First-principles data

a-SiO2 (4.1 OH/nm²), band of the antisymmetric N-C stretch of CH3 bonded to N (mixed with the rock of CH3 bonded to N; one mode per cell) at the reacting site before the step O-H* + O-Hf(C5H5)(NMe2)2* → (O)2Hf(C5H5)(NMe2)* + HNMe2 (earlier: HfCp(NMe2)3 binds at O-H and loses NMe2 as HNMe2), 1.5 nm² surface cell
functional: DFT-PBEsol
remark: not checked against measurements; one small patch, and a learned potential made the glass; rough, from few k-points
absolute IR intensity A per cell (E ∥ surface, both directions summed): 19 km/mol

otherwise H-saturated Si(110) surface, band of the symmetric Si-H stretch of SiH2 bonded to Cl and Ge (one mode per cell) at the reacting site after the step SiH2Cl2(g) → SiH2Cl* + Cl* (at two bonded surface atoms (bare Ge and bare Ge)), 1.3 nm² surface cell
functional: DFT-PBEsol
remark: not checked against measurements; the product may have lower forms; rough, from few k-points
absolute IR intensity A per cell (E ∥ surface, both directions summed): 97 km/mol